Computed values

According to GGA-PBEsol, monoclinic Cu4Zn2SiGeSe6Te2 (Pm, #6) (under +5.4% shear between [010] and [100]) has a strain energy per atom of 6.447 meV/atom and a shearing stress of 1.716 GPa. At the r²SCAN level, trigonal Bi2InGaC2O2 (P3m1, #156) shows a volume of 16.0 Å³/atom. At the HSE12s+SOC level, Ba2ZnCd (Imm2) shows an avg. Fermi velocity vF of 3.994 10⁵ m/s. According to GGA-PBEsol, tetragonal Co4Pt5Cu (P4/mmm, #123) (biaxial ε∥ = +3%, (001) plane) has a volume of 13.3 Å³/atom. According to GGA-PBEsol, AuSb3O6 (P2/m) has a mean radius of the first coordination shell around the antimony site of 2.384 Å. At the r²SCAN level, orthorhombic Mg2Pb3S3Se2 (Imm2, #44) shows a calculated Eg of 0.89 eV. At the GGA-PBEsol level, rhombohedral BaVBr6 (R-3, #148) shows a volume of 27.8 Å³/atom. According to HISS, orthorhombic Tl2FeFCl3 (Immm, #71) (remark: not the ground state) has a largest single-site spin moment (m_max) of 3.587 μB. At the GGA-PBEsol level, monoclinic Ti8CoIr (P21/m, #11) shows an electronic DOS in a window of about ±0.4 eV centered on the Fermi energy of 1.264 states/eV per atom. At the M08-SO level, orthorhombic CdTiO3 (Pnma, #62) (+1.6% axial strain in the [001] direction) shows an optical absorption threshold at 10 per micron of 7.150 eV, a reflectivity at 589 nm of 11.96 %, a n at 589 nm of 2.058, an imaginary refractive index (589 nm) of 0.000, a n at 193 nm of 2.573 and an imaginary refractive index (193 nm) of 0.000. According to PET-OMat-S (machine-learned potential), hexagonal Lu3O (P63/mcm, #193) (biaxial ε∥ = -0.8%, (10-10) plane) has a volume of 21.5 Å³/atom. According to LDA (VWN), orthorhombic YCu (Cmcm, #63) has a calculated Eg of 0.00 eV. As measured, YCu (B2 (CsCl type), Pm-3m) has a band gap of 0 eV (a metal, no gap).